r2SCAN+rVV10 predicts that the band of the Hf-O stretch of OH bonded to Hf (mixed with the bend of OH bonded to Hf; the 2nd highest in wavenumber of 3 such; one mode per cell) at the reacting site before the step Hf-O-H* + ZrCl4 → Hf-O-ZrCl3* + HCl (earlier: HfCl4 binds at O-H and loses Cl as HCl, then H2O replaces the grafted group's Cl with OH, releasing HCl (three times)) on α-cristobalite SiO2(101) with 4.9 single silanols per nm² (1.6 nm² cell) (remark: less sure, as it couples to atoms that were held) has a contrib. of named motion to band of 41 %.